DFT results

Within r2SCAN+D3(BJ), Br_S (site 5 of 5) in S5SeSn4Te2 (space group Pm, No. 6) (on 1 of 10 sublattice sites) is found to have a ΔE_sub of -0.22 eV.